{"formula": "ordered Hf0.5Ti0.5O2", "sg": "P2_1/m, no. 11", "case": "(010) facet, 7.3 Å thick film", "xc": "HSE", "ionization potential [eV]": 8.44}
{"formula": "MoTiHfN3", "sg": "Pm, no. 6", "xc": "r²SCAN", "mean interatomic distance between hafnium and its 6 nearest neighbouring atoms [angstrom]": 2.184}
{"formula": "In4Te3", "sg": "R-3m", "case": "Sb substituting for In (next to 6 Te), 1 in 16", "xc": "GGA-PBEsol", "substitutional energy [eV]": 0.45}
{"formula": "GaAl", "sg": "Aem2", "case": "(100) surface, 9.1 Å film", "xc": "LDA (VWN)", "remark": "doubtful", "D(E) averaged from about 0.2 eV below to about 0.2 eV above E_F [states/eV per atom]": 0.234}
{"formula": "thenardite (Na2SO4)", "sg": "Fddd", "case": "neutral Na vacancy, 42-atom cell, from the pure elements", "xc": "r²SCAN", "E_form [eV]": 5.19}
{"formula": "Heusler AlRu2Nb", "case": "V_{Al}^0, pure-element reservoirs, 32-atom supercell", "xc": "r²SCAN", "E_form [eV]": 4.99}
{"formula": "Al2GaInAs2Sb2", "sg": "Pm, no. 6", "xc": "GGA-PBE", "bulk modulus K [GPa]": 49}
{"formula": "Cr2ThSi2", "sg": "I4/mmm, no. 139", "case": "Th_{i}^0, pure-element reservoirs, 25-atom supercell", "xc": "SevenNet-0 (machine-learned potential)", "E_form [eV]": 6.02}
{"formula": "Ge3SiO8", "sg": "P2", "case": "neutral O vacancy (site 3 of 4), 24-atom cell, from the pure elements", "xc": "MACE-MPA-0+D3(BJ) (machine-learned potential)", "E_form [eV]": 4.79}
{"formula": "Al3CuPt", "sg": "P3m1, no. 156", "xc": "GGA-PBE", "D(E) averaged from about 0.2 eV below to about 0.2 eV above E_F [states/eV per atom]": 0.206}
{"formula": "Ga2InScO6", "sg": "R3, no. 146", "case": "V_{Ga}^0 (site 1 of 2), pure-element reservoirs, 40-atom supercell", "xc": "GGA-PBEsol", "E_form [eV]": 8.94}
{"formula": "Co5Ni", "sg": "P2/m", "case": "(001) surface, 12.0 Å film", "xc": "DFT-LDA", "WF [eV]": 5.16}
{"formula": "L10 ZnPt", "sg": "P4/mmm, no. 123", "case": "(110) facet, 10.2 Å thick film", "xc": "DFT-LDA", "remark": "doubtful: it includes the strain energy of another functional's geometry", "surface energy σ [J m-2]": 2.36}
{"formula": "monoclinic ZrO2", "sg": "P21/c", "case": "(010) surface, 10.4 Å film", "xc": "HSE06@PBE", "ionization potential [eV]": 4.76}
{"formula": "NbTaHf2C4", "sg": "C2/m, no. 12", "xc": "SevenNet-l3i5 (machine-learned potential)", "ΔE_f [eV atom⁻¹]": -0.84}
{"formula": "ordered Ga0.25Al0.75Sb", "sg": "Pm, no. 6", "xc": "PET-MAD-S 1.6 (machine-learned potential)", "Debye temperature from elastic constants [K]": 268.1}
{"formula": "Mo4S5Te2Se", "sg": "Pm, no. 6", "xc": "PET-MAD-S 1.6+D3(BJ) (machine-learned potential)", "bulk modulus K [GPa]": 44}
{"formula": "Mg2Ge2AsP3", "sg": "C2, no. 5", "xc": "GGA-PBE", "reciprocal of the direction-averaged inverse hole effective mass [m_0]": 0.237, "ΔE_mix vs. I-42d MgGeP2 and I-42d MgGeAs2 [meV/atom]": 2.550}
{"formula": "hexagonal diamond Si", "sg": "P63/mmc", "case": "neutral Si vacancy, 36-atom cell", "xc": "GGA-PBEsol", "average nearest-neighbor outward relaxation at the defect site [angstrom]": -0.216, "largest displacement magnitude among host-lattice atoms [angstrom]": 0.349}
{"formula": "PtCu6", "sg": "C2/m", "case": "(100) surface, 12.9 Å film", "xc": "r²SCAN", "D(E) averaged from about 0.2 eV below to about 0.2 eV above E_F [states/eV per atom]": 0.346}
{"formula": "ordered AlAs0.2Sb0.8", "sg": "R3m, no. 160", "xc": "PET-OMat-S (machine-learned potential)", "elastic tensor component C44 [GPa]": 25.92}
{"formula": "SnSSe", "sg": "P2/m, no. 10", "case": "two-dimensional crystal, 1 monolayer", "xc": "PBE+D3(BJ)", "electron affinity [eV]": 5.28}
{"formula": "Ga2InAsSb2", "sg": "P3m1, no. 156", "case": "(11-20) facet, 8.6 Å thick film", "xc": "PBE+D4", "theoretical E_g [eV]": 0.75}
{"formula": "Sc2Se2Te", "case": "two-dimensional crystal", "xc": "GGA-PBEsol", "electron affinity [eV]": 4.68}